Simulation summary

TASK gives In interstitial near the amorphous HfO2/amorphous InGaZn4O7 interface (6.0 Å into the amorphous HfO2 from interface 1, bonded to 6 O at charge +3, bonded to 1 Hf + 3 O at charge +1) (remark: one site in one model; one charge is only metastable; not converged with the cell's size; the same calculation in HSE06 missed its lab check) a transition level above valence band of amorphous InGaZn4O7 (+3/+2) of 3.53 eV and a transition level above valence band of amorphous InGaZn4O7 (+2/+1) of 2.58 eV.